* GaN (gallium nitride), Ga-site In next to Ga-site Be (In_{Ga}–Be_{Ga}), charge 0, spin 1/2, about C1 symmetry, nucleus: Be with 3 N at 1.68 to 1.72 Å, part of the defect, 2.67 Å from the atom with the most spin: HSE06 hybrid DFT smallest in absolute value of the three ⁹Be principal hyperfine couplings 0.16 MHz, principal hyperfine value of Be-9, middle in magnitude 1.77 MHz, principal ⁹Be hyperfine coupling largest in magnitude 1.79 MHz